First-principles data

Q: What does DFT (PBEsol) give for Al-site Mo at the [1-10] symmetric tilt Σ3 (112) grain boundary in CsCl-type RhAl (one segregated atom for every 0.87 nm² of boundary) (remark: not checked against measurements)?
A: The segregation energy from a substitutional site in bulk RhAl (negative if bound) (most stable site) is -0.66 eV.